When C2H2 adsorbed on Al-terminated Ni2Al3(10-11) is calculated with detailed balance with unit sticking on rev-vdW-DF2 (remark: this method missed its lab check on binding energies), the log10(k_des/s⁻¹) at 200 °C is -13.5, the log10(k_des/s⁻¹) at 300 °C is -8.2 and the log10(k_des/s⁻¹) at 400 °C is -4.4.